Calculated properties

Within r²SCAN, ordered GeTe₀.₂S₁.₈ [P4̄, tetragonal] is found to have an atomic volume of 25.5 Å³ per atom.

Cd₄S₃Cl₂ [I4̄m2, tetragonal] was studied in r²SCAN+rVV10, where its calculated Eg equals 1.97 eV.

IrSb₂(100) [P2₁/c, monoclinic] was studied in r²SCAN (remark: on (100), next to Ir), where its H₂ dissociated-state energy with the fragments next to each other (r2SCAN meta-GGA) equals -0.51 eV.

In₅Rh₆Li [Immm, orthorhombic] was studied in r²SCAN, where its E_f equals -0.51 eV atom⁻¹.

Within r²SCAN, SnKP [P6₃mc, hexagonal] is found to have a theoretical density of 3.53 g/cc, a decomposition energy (negative if stable) of -45 meV/atom and an E_coh per atom of 2.96 eV atom⁻¹.

Within HSE, AgSmS₂ [Pnma, orthorhombic] (remark: 4f levels left out) is found to have a calculated Eg of 3.13 eV.

sodium metagallate (NaGaO₂) [Fd3̄m, cubic] was studied in r²SCAN+rVV10, where its E_f equals -2.06 eV atom⁻¹.

Within r²SCAN, C3S (Ca₃SiO₅) [P4/nmm, tetragonal] is found to have a calculated smallest direct band-gap energy Eg,dir of 4.36 eV.

Within evGW0 from r²SCAN, Li2CdSiSe4 [Pmn21] is found to have a minimum direct band gap (evGW0) of 3.86 eV.

Within rev-vdW-DF2, Ga₈AsBr₈Cl₇ [C2, monoclinic] is found to have a magnetization M of 0.00 μ_B/atom.

Within HSE, wurtzite gallium(III) arsenide [P6₃mc, hexagonal] is found to have a calculated Eg of 1.33 eV. Measurements on GaAs (zincblende, F-43m) find a band gap of 1.4 eV.

Within RPBE, Ir₇Mg₄As₆(111) [Im3̄m, cubic] (remark: on (111), next to Ir) is found to have a dissociative adsorption barrier of gas-phase CH₄ (RPBE) of 0.93 eV and a RPBE transition-state energy for CH₄ dissociation of 0.93 eV.